DFT results

We ran r²SCAN on Al replacing Si at the bcc Ta(110)/C54 TiSi2(001) coincidence interface (substituting for Si 3.3 Å from the interface plane, one solute atom per 1.18 nm², matched at 6:15 surface cells, rotated by 10.7°, Ta strained by 1.6% and 0.2%, with a the shortest axis and c the longest) (remark: not checked against measurements; an idealized interface, with no sites tried inside the Ta) and found that its E_seg relative to a substitutional site in bulk TiSi2 (negative if bound) is -0.26 eV.